Calculated properties

Calculations on Fr2ScAgCl6 (Fm-3m) with PET-MAD-S 1.6 (machine-learned potential) yield a formation energy of -2.10 eV/atom.
With r2SCAN meta-GGA, we obtain for ZrTi₂Sn₂Se₁₀ (C2/m) a calculated direct gap Eg,dir of 0.414 eV.
With DFT (PBEsol), we obtain for Ta₄NiPt (I422) a DOS near EF (about ±0.4 eV) of 0.805 states/eV per atom, a G_VRH of 100.4 GPa, an E_Hill of 264.8 GPa, a mixing energy relative to Ta₂Ni and Ta₂Pt in the I4/mcm structure of -4.281 meV/atom, a Poisson's ratio (Hill) of 0.319 and a longitudinal sound speed in the polycrystalline material of 4.766 km s⁻¹.
With DFT (PBEsol), we obtain for Nb at the Ta position in TaIrCo (P6₃/mmc) (dopant: Nb, 25%) a DOS near EF (about ±0.4 eV) of 0.685 states/eV per atom.
With HSE06 hybrid DFT, we obtain for Gd at the In position in CdIn₂O₄ (cadmium indate) (I4₁/amd) (1-in-8 replacement) a calculated widest band gap in the vicinity of the Fermi level of 2.582 eV, a calculated ε(lowest unoccupied) − ε(highest occupied) of 2.582 eV, a net spin magnetization integrated over the cell of 7 μ_B and a highest spin magnetic moment among all atomic sites of 6.920 μ_B.
Calculations on CaCu₂GeS₄ (I-42m) with HSE06 hybrid DFT yield a calculated widest band gap in the vicinity of the Fermi level of 2.522 eV and a calculated ε(lowest unoccupied) − ε(highest occupied) of 2.522 eV.
Calculations on N at the S position in Ba₂Se₃S (P1) (dopant: N, 16.7%) with optPBE-vdW yield a net spin magnetization integrated over the cell of 1 μ_B and a highest spin magnetic moment among all atomic sites of 0.441 μ_B.
With PET-OMat-S (machine-learned potential), we obtain for Ca at the Sr position in BaSrRhGe (R3m) (1-in-7 replacement) a substitution energy of -0.05 eV.
With DFT (PBEsol), we obtain for the Sc₃CoAl₃Sn₂ (10-10) surface (P-62m) (18.0 Å thick film) a calculated energy gap of 0.00 eV.
Calculations on Li2BaSiTe4 (I-42m) with HSE06 hybrid DFT yield a calculated energy gap of 1.41 eV.
Calculations on a (010)-oriented film of BaIr₂Sn₂ (film thickness ~12 Å, plane indexed on the ordered lattice) with DFT (PBEsol) yield a WF of 3.83 eV.
Calculations on the cubic calcium fluoride (311) surface (6.5 Å thick film) with r2SCAN meta-GGA yield an ionization energy of 8.37 eV. Experimentally, CaF2 (Fm-3m) has an ionisation energy of 11.96 eV (printed as work function, counted from valence band top).
Calculations on the Ta₂NbWC₂ (11-20) surface (P3m1) (6.2 Å thick film) with DFT (PBEsol) yield a WF of 3.77 eV.
With rVV10, we obtain for As substituting for C in HgCN2 (P21/c) (1 in 8) (remark: doubtful: the cell isn't fully relaxed) a net spin magnetization integrated over the cell of 1 μ_B and a highest spin magnetic moment among all atomic sites of 0.247 μ_B.
Calculations on a neutral Zr vacancy in Zr₂VAl₃ (R-3m) (24-atom supercell, referenced to the pure elements) with DFT-LDA (remark: doubtful) yield a defect formation energy of 3.13 eV.
Calculations on Co at the Ga position in GaS (gallium(II) sulfide) (R-3m) (1-in-14 replacement) with PET-OMat-S+D3(BJ) (machine-learned potential) yield a substitution energy of 1.93 eV.
With PBEsol+DMFT, we obtain for Ag at the Ni position (site 1 of 2) in Pd₅Ni₃ (P4/mmm) (dopant: Ag, 16.7%) a largest long-lived d-shell local moment in the paramagnetic state of 0.851 μ_B and a maximum instantaneous local moment of a d shell of 1.062 μ_B.
With HSE06 hybrid DFT, we obtain for neutral La on the Ru site in LaRuRhAs₂ (I-4m2) (25-atom supercell) a DOS near EF (about ±0.4 eV) of 0.372 states/eV per atom.
With HSE06 hybrid DFT, we obtain for the Au₂Cu₂SnBi (100) surface (I4mm) (6.3 Å thick film) a calculated energy gap of 0.00 eV.
With PET-MAD-S 1.6 (machine-learned potential), we obtain for AgRa2ReS4O2 (I4/mmm) a frequency of the highest optical mode at Γ in the computed cell of 830.4 cm-1.
Calculations on the TaWC₂ (11-20) surface (P-6m2) (5.9 Å thick film) with DFT (PBEsol) yield a surface energy per unit area of 3.50 J/m^2.
With r2SCAN meta-GGA, we obtain for Ga at the Mg position in MgAg₂Zn (Fm-3m) (1-in-8 replacement) a unit cell dimension a of 6.410 Å, a mean distance between the dopant and its 8 nearest neighbours of 2.723 Å and a relative change in volume per atom of -0.544 %.
With HSEsol, we obtain for a (110)-oriented film of FrTlCl₃ (~8 Å thick, outermost Cl replaced by Br) an ionization energy of 7.00 eV.
Calculations on La₂Mn₂Rh₃B₄ (Fmmm) with r2SCAN meta-GGA yield an average bond length from Rh to its 4 closest atoms of 2.155 Å.